First-principles data

compound	space group	case	method	remark	effective mass of electrons [m0]
Mo2S7SeW2	Cm, no. 8	-2.4% (100) biaxial strain	GFN1-xTB (tight binding)	doubtful	0.91
Sc2SeTe2	-	free-standing 2D crystal, uniaxial ΔL/L0 = -2.4% along the in-plane direction orthogonal to a shortest lattice vector	GLLB-SC	doubtful	0.45
PbFCl-type BrFSr	-	-	LDA (VWN)	-	0.39
IMg2P	P3m1, no. 156	-	DFT-LDA	-	0.34
Br2Cl3Cs2IPb2	Pmm2, no. 25	+1% (001) biaxial strain	GGA-PBEsol	-	0.24
Cd3Mg2O8Zn3	P3m1, no. 156	+1.2% (11-20) biaxial strain	GGA-PBEsol	doubtful: the gap is so narrow that the bands may be inverted	0.12
Ca3F3N	Pm-3m, no. 221	-	GGA-PBE	-	0.48
PbF2	Fm-3m	-	GGA-PBEsol	-	0.68
AlCuI4	-	free-standing 2D crystal	GLLB-SC	-	0.55
GeHf2O8Sn	Cmmm, no. 65	-	r²SCAN	-	0.37
MoS2Se2W	P3m1, no. 156	-	GFN1-xTB (tight binding)	-	0.97
selenium	P3121, no. 152	-	GGA-PBEsol	-	0.08
Mo2SSe3	P3m1, no. 156	shear strain of +4.5% between the [1-100] and [11-20] directions	DFT-LDA	doubtful	0.55
O6SnSr2Ti	P4/m, no. 83	in the unit cell of Sr2HfSnO6	PW91	-	0.40
Hf4SO7	P1	+2% uniaxial strain along [010], other dimensions held	GGA-PBE	-	1.65
Ga4InN5	R-3m, no. 166	-	r²SCAN	-	0.24
orthorhombic ZnSiN2	Pna21	-	GGA-PBEsol	-	0.33
Mg5S3Se2	I-4m2, no. 119	-	r²SCAN	-	0.25
Pb3S2Se	I4/mmm, no. 139	-	GGA-PBE	-	0.15
Mo4S5Se3	P3m1, no. 156	-1% (0001) biaxial strain	GFN1-xTB (tight binding)	doubtful: it relaxed to a cell whose proportions differ from the given one's by over 8%	0.83
SSe5Sn3	-	free-standing 2D crystal	revPBE	doubtful	0.35
SSe5	P1, no. 1	uniaxial strain ε = -2% along [001]	r2SCAN+D3(BJ)	-	0.28
AlGa2In3P6	C222, no. 21	-	GGA-PBEsol	-	0.11
beta-K2CO3	C2/c	-	GGA-PBE	-	0.60
Zn4Si3GeN8	P1	-	r²SCAN	-	0.30
MgGeN2	R3m	-	GGA-PBEsol	doubtful: the gap is so narrow that the bands may be inverted	0.10
In2GaAl3P2N4	P1	+3.6% biaxial strain in the (001) plane	GGA-PBE	-	0.12
Ba2O6ScTa	Amm2, no. 38	uniaxial strain ε = -0.5% along [010]	GGA-PBE	doubtful	0.72
Al3InN4	Pm-3m, no. 221	at 3 gigapascals	DFT-LDA	-	0.36
ZrTiO4	P-4m2	at 6 GPa	GGA-PBEsol	doubtful	1.00
Hf3O8Zr	C2/m, no. 12	-3% (001) biaxial strain	LAK	doubtful	0.83
GaSeTeTl	Amm2, no. 38	-	GGA-PBE	-	0.40